{"formula": "a-In–Ga–Zn–O with cation ratio In:Ga:Zn = 2:1:1", "case": "O atom (bonded to 1 In, 1 Ga and 1 Zn; 2.22 Å from the defect) at an O vacancy (charge +2; the missing O was bonded to 3 In and 1 Zn; nearest metals In at 2.1 Å, In at 2.4 Å, Zn at 2.5 Å, In at 2.8 Å and Zn at 3.1 Å)", "xc": "r2SCAN", "remark": "such values missed their lab check; a learned potential made the glass; includes a lasting rearrangement of the glass", "¹⁷O quadrupolar coupling constant C_Q [MHz]": 5.08, "η (EFG)": 0.61}
{"formula": "orthorhombic (Pca2_1) HfO2(001) ferroelectric capacitor with Mo-terminated MoN(0001) electrodes at zero bias", "case": "8 cation planes thick, NiAs-type MoN strained to fit the film, abrupt single-domain model, polarization counted from cubic fluorite, at the interface that the polarization points toward", "xc": "r²SCAN+rVV10", "remark": "not checked against measurements; the electrode is strained by up to 5.7%", "d(outermost film cations–first electrode plane) [angstrom]": 2.52, "Δz_buckling (first electrode layer) [angstrom]": 0.21, "Bader charge per unit area of the electrode half nearer the interface [e/nm²]": 0.15, "average net Bader charge of the outermost O in the film [e]": -1.25, "maximum vertical offset Δz of the film's O from its outermost cations (positive toward the electrode) [angstrom]": 0.88}
{"formula": "gaseous Ru(CO)3(N2)", "case": "name: tricarbonyl(dinitrogen)ruthenium", "xc": "ωB97M-V//ωB97X-D3(BJ)", "contribution of ruthenium 4d atomic orbitals to the molecular orbital that loses an electron on vertical ionization [%]": 78, "contribution of ruthenium 5s atomic orbitals to the molecular orbital that loses an electron on vertical ionization [%]": 10, "contribution of carbon 2p atomic orbitals to the molecular orbital that loses an electron on vertical ionization [%]": 6, "contribution of oxygen 2p atomic orbitals to the molecular orbital that loses an electron on vertical ionization [%]": 5, "root-mean-square (RMS) radius of the orbital from which the electron is removed in vertical ionization [angstrom]": 1.4}
{"formula": "AlMe2Cl adsorbed on InP(100)-(2×2), ending in P dimers with one H each", "case": "adsorbed without dissociation, 0.72/nm²", "xc": "r²SCAN+rVV10", "remark": "at best metastable, as a reacted form is lower in r2SCAN+rVV10", "min. d(Al–P), adsorbate Al to surface P [angstrom]": 2.47, "largest change in Al–Cl bond distance upon adsorption [angstrom]": 0.128, "largest change in Al–C bond distance upon adsorption [angstrom]": 0.024}
{"formula": "amorphous In-Ga-Zn oxide (In:Ga:Zn = 5:1:6)", "case": "O atom (bonded to 2 In and 2 Zn; to 1 In and 2 Zn without the defect; 3.79 Å from the defect) at an O vacancy holding one H (charge +1; as H on metal; the missing O was bonded to 2 In and 2 Zn; nearest metals Zn at 2.0 Å, In at 2.3 Å, Zn at 2.4 Å, In at 2.5 Å and Zn at 2.9 Å)", "xc": "r2SCAN", "remark": "not checked against measurements; a learned potential made the glass; without the cell's charged background, about 0.2 eV higher per unit of positive charge; with the core hole its sign may differ", "initial-state contribution to the O 1s binding energy shift from the average over O atoms in the defect-free film [eV]": 0.10, "O 1s binding energy shift without final-state effects, relative to the same atom in the absence of the defect [eV]": 0.27}
{"formula": "a-In–Ga–Zn–O with cation ratio In:Ga:Zn = 4:2:3", "case": "O atom (bonded to 1 In and 2 Ga; 3.59 Å from the defect) at an O vacancy (charge 0; the missing O was bonded to 3 In; nearest metals In at 1.6 Å, In at 2.0 Å, In at 2.2 Å, Ga at 3.0 Å and Zn at 3.2 Å)", "xc": "r2SCAN", "remark": "such values missed their lab check; a learned potential made the glass", "¹⁷O quadrupolar coupling constant C_Q [MHz]": 5.23, "η (EFG)": 0.26}
{"formula": "dissociation of adsorbed Al(CH2CHCH2)I into adsorbed Al(CH2CHCH2) and I on the Al/Ir-terminated IrAl(110) surface", "xc": "rev-vdW-DF2", "remark": "this method puts whole depositions too far uphill", "reaction energy relative to isolated adsorbed species, without coadsorbate interactions [eV]": -0.04}
{"formula": "otherwise H-saturated Ge(001)(2×1)", "case": "reaction Ga(CH3)3(g) → Ga(CH3)2* + CH3* (dissociative adsorption) at the two atoms of one dimer (bare Ge and bare Ge), 2.56 nm² supercell", "xc": "r²SCAN+rVV10", "remark": "not checked against measurements", "energy of adsorption before reaction, with negative values for bound states [eV]": -0.75, "ΔE_rxn from the separated reactants to the product [eV]": -2.20}
{"formula": "pristine Cu(111)", "case": "Mo atom (in Cl2Mo; bonded to 2 Cl, and to 4 Cu of the surface) of the adsorbed product of the step MoCl3* → MoCl2* + Cl* (earlier: MoCl5 dissociates at its bond to Cl, then the fragment gives Cl to the face), θ = 1.14 nm⁻²", "xc": "PBEsol ΔSCF on r²SCAN+rVV10 geometries", "remark": "its lab check passed, but had no case like this; its calibration, in a metal, may not carry over; the product may have lower forms; about the mean of a spin-split line; less sure for a transition metal in a compound", "BE(Mo 3d5/2) relative to the Fermi edge with single-line experimental calibration [eV]": 227.63}
{"formula": "CH3C(O)CHC(CH2)O on the Co/Si-terminated CoSi(100) surface at an initial Si adatom coverage of 15.4 nm⁻²", "case": "supercell area of 1.17 nm²", "xc": "RPBE//rev-vdW-DF2", "remark": "the same calculation in rev-vdW-DF2 missed its lab check on clean surfaces; the surface itself rearranges; an adsorbed state may be short-lived", "energy of formation from CH4(g), H2O(g) and H2(g) [eV]": 6.12, "adsorption energy relative to that on the clean surface (positive = destabilized) [eV]": -0.07}
{"formula": "aqueous cleavage of the Si-O bond of Si(OPO(OH)2)(OSiH3)2-OSiH3 (a cluster model of SiO2) by water", "case": "associative reaction in pure water with 3 more waters included explicitly", "xc": "PBE0-D3(BJ)/SMD//B3LYP-D4", "remark": "this method missed its lab check", "activation free energy at 25 °C (largest rise from the reactants or any earlier minimum) [kJ mol⁻¹]": 69.1, "decadic logarithm of the Eyring–Polanyi rate per bond in s⁻¹ at 25 °C in neat water": 0.7}
{"formula": "Ga2O3 with an amorphous structure", "case": "O atom (bonded to 3 Ga at 1.86 to 1.97 Å), pristine, quenched model 1", "xc": "LAK on r²SCAN geometries", "remark": "such values missed their lab check; a learned potential made the glass", "¹⁷O quadrupolar coupling constant C_Q [MHz]": 3.43}
{"formula": "gaseous (COF)2", "case": "name: oxalyl fluoride", "xc": "ωB97X-D3(BJ)", "ZPE [eV]": 0.646, "harmonic frequency of the softest vibrational mode [cm^-1]": 44, "highest ν_harm [cm^-1]": 1958}
{"formula": "cubic gallium arsenide (GaAs)", "sg": "#216", "case": "manganese on the gallium sublattice at the Ga-core 30° Shockley partial dislocation, Burgers vector 1/6⟨112⟩, line along ⟨110⟩, glide plane (111), core structure: glide set, with its core atoms paired along the line, one defect per 16.0 Å of line", "xc": "dielectric-dependent r²SCAN hybrid on r²SCAN geometries", "remark": "the same calculation in r2SCAN missed its lab check in Si; includes the potential of a charged line, which depends on the cell", "Eb to the dislocation (q = -1, Eb > 0 attractive) [eV]": 0.19}
{"formula": "H_i defect in amorphous In-Ga-Zn oxide, cation ratio In:Ga:Zn = 3:1:1", "case": "N = 168 atoms, sample 8, EF − E_CBM = 0, with respect to ½H2", "xc": "HSE06", "remark": "a learned potential made the glass; not checked against measurements; the trap may ionise in a larger cell", "ΔEf of OH adjacent to two trapped electrons at its lowest-energy site (q = -1) [eV]": 0.30}
{"formula": "Mo(110)-(2×1)-O (0.5 ML, threefold hollow sites)", "case": "full inhibitor layer of butanethiol (bound by BuSH → C4H9S* + ½ H2), A = 1.82 nm², θ = 5.0 molecules nm⁻²", "xc": "r²SCAN+rVV10", "mean surface-adsorbate S-Mo bond length [angstrom]": 2.50, "mean Q_Bader of a molecule's largest adsorbed fragment [e]": -0.38, "shift in the slab cell's dipole moment on inhibitor coverage, relative to the uninhibited surface (positive end towards vacuum counted as positive) [e Å]": 1.90}
{"formula": "dissociation of adsorbed RuO3 into adsorbed RuO2 and O on C-precovered Ru(0001) (3.9 C atoms per nm²)", "case": "supercell area of 1.02 nm²", "xc": "rev-vdW-DF2", "remark": "this method missed its lab check on clean surfaces' barriers; the search may have missed a lower arrangement of the layer; any barrier to entering the layer is left out", "transition-state energy relative to the gas-phase reactant [eV]": -3.80}
{"formula": "gas-phase dissociation MgCp(NHMe)⁻ → Mg(NHMe) + Cp⁻", "xc": "ωB97M-V//ωB97X-D3(BJ)", "remark": "not checked against measurements; the ion is at best metastable", "energy of dissociation at 0 K [eV]": 1.75}
{"formula": "SiMe3Cl adsorbed on bare monoclinic ZrO2(-111)", "case": "coverage 0.75 per nm², reacted: split into SiC3H9 (on O) and Cl (on Zr), 1 Si-Cl bond opened", "xc": "rev-vdW-DF2//r²SCAN+rVV10", "remark": "not checked against measurements; other products may be lower", "energy change on reactive adsorption of the gas-phase molecule (negative if exothermic) [eV]": -2.12}
{"formula": "Er-doped zinc-blende GaN (41.7% of cations replaced)", "case": "unstressed, disorder represented by a single Ga28Er20N48 quasirandom cell", "xc": "LDA", "remark": "not checked against measurements", "relative energy (wurtzite phase = 0) [meV per formula unit]": 74.5}
{"formula": "the gas-phase dissociative electron attachment e⁻ + Ga(OMe)2 → Ga(OMe) + OCH3⁻", "xc": "PBE0-D3(BJ)//ωB97X-D3(BJ)", "remark": "not checked against measurements", "thermodynamic energy threshold E_thr at 0 K [eV]": 0.07}
{"formula": "cubic diamond (carbon)", "case": "lattice vacancy complexed with a hydrogen interstitial defect, charge -1, spin 1, about C3v symmetry, nucleus: C with 4 C at 1.53 to 1.54 Å, 2.43 Å from the atom with the most spin, mean of 3 alike", "xc": "DD-PBE0 on HSE06 geometries", "¹³C isotropic hyperfine parameter a_iso [MHz]": 13.0, "¹³C anisotropic hyperfine parameter b (A∥ = a + 2b) [MHz]": 1.83, "spin density integrated over the atom's Voronoi cell [electrons]": 0.027}
{"formula": "low-cristobalite SiO2(101) with 4.9 single silanol groups per square nanometre", "case": "reaction Ge-O-H* + Hf(NMe2)4 → Ge-O-Hf(NMe2)3* + HNMe2 (next cycle's ligand exchange; following O-H* + GeCl4 → O-GeCl3* + HCl and then O-GeCl3* + H2O → O-GeCl2(OH)* + HCl and then O-GeCl2(OH)* + H2O → O-GeCl(OH)2* + HCl and then O-GeCl(OH)2* + H2O → O-Ge(OH)3* + HCl; the grafted Ge is bonded to one O of the surface), 1.63 nm² supercell", "xc": "rev-vdW-DF2//r²SCAN+rVV10", "remark": "not checked against measurements; includes a rearrangement after desorption; other bonds change too", "energy required to desorb the gaseous product [eV]": -0.02}
{"formula": "a-In-Zn-O (cation ratio In:Zn = 1:5)", "case": "O atom (bonded to 4 Zn; 3.04 Å from the defect) at interstitial H (charge -1; as a hydroxyl; nearest metals In at 2.3 Å, Zn at 2.4 Å, Zn at 2.5 Å, Zn at 2.5 Å and Zn at 2.6 Å)", "xc": "HSE06 on r²SCAN geometries", "remark": "such values missed their lab check; a learned potential made the glass; metals trap two of the electrons, and in HSE06 such forms are almost never as stable as charge +1", "¹⁷O quadrupolar coupling constant C_Q [MHz]": -2.73}
{"formula": "Si(OSiH3)2(GeH3)-GeH3 + CH3C(O)OOH reaction in water (Si–Ge bond oxidation, cluster model of SiGe under native oxide)", "case": "3 extra explicit H2O, [etchant] = 1 M, multistep oxidation pathway", "xc": "ωB97M-V/C-PCM//B3LYP-D4", "remark": "this method missed its lab check; in ωB97M-V/SMD it lies below a neighboring minimum, so is no barrier from that side", "Gibbs energy of activation for TS1 measured from the separated reactants (Si-O formation and H transfer, 25 °C) [kJ mol⁻¹]": 80.7}
{"formula": "gas-phase reaction TeMe(SiH3) → TeMe + SiH3", "xc": "CCSD(T)//PBE0-D3(BJ)", "remark": "spin-orbit coupling is treated only roughly", "enthalpy of bond dissociation at 298 K [kJ mol⁻¹]": 254.3}
{"formula": "pair of neutral V and Co atoms in vacuum", "case": "for the lowest-energy unrestricted determinant found", "xc": "scalar-relativistic CCSD(T)", "remark": "unlike r2SCAN's", "net number of unpaired spins at a separation of 1.8 Å": 0.00}
{"formula": "CH3CHO_ad → CH3CO_ad + H_ad on IrSi (011) (Si-terminated, axes b < a < c)", "xc": "r²SCAN+rVV10//rev-vdW-DF2", "remark": "not checked against measurements", "reaction energy relative to isolated adsorbed species, without coadsorbate interactions [eV]": -0.23}
{"formula": "pair of neutral Lu and Bi atoms in vacuum", "case": "lowest electronic state found, relative to the separated-atom limit", "xc": "scalar-relativistic LDA", "remark": "not checked against measurements", "pair potential V(r) at r = 1 Å [eV]": 335.6, "pair potential V(r) at r = 1.1 Å [eV]": 215.9}
{"formula": "the gas-phase reaction Hf(N(CH3)2)3Cp + cyclo[CH2SiH2CH2SiH2] → Hf(CH2SiH2CH2SiH2N(CH3)2)(N(CH3)2)2Cp", "case": "second reactant: a molecular model of a carbosilane ring of two Si; surface modeled: a low-k organosilicate", "xc": "ωB97X-D3(BJ)", "Hirshfeld atomic charge q(Hf) in the product [e]": 0.61, "Hirshfeld atomic charge of the silicon at the reaction centre in the product [e]": 0.35}
{"formula": "Si", "sg": "Fd-3m", "case": "cleavage on the (210) plane, with a stepped cut in a cell of 6.66 × 10.18 Å at 103°", "xc": "r2SCAN", "remark": "not checked against measurements", "Griffith work of fracture after relaxation (both fracture surfaces together, lowest-energy structure identified by r2SCAN) [J/m2]": 3.25}
{"formula": "tetragonal CaNi2As2", "sg": "#139", "case": "structure optimized with r2SCAN", "xc": "LAK + Boltzmann transport with a constant mean free path", "remark": "the same calculation in r2SCAN missed its lab check", "apparent charge-carrier density from the modulus of the mean Hall constant at 295 K [×10²² cm⁻³]": 6.29, "ratio of Hall mobility to mean free path (in nm) at 295 K [cm²/Vs]": 0.805}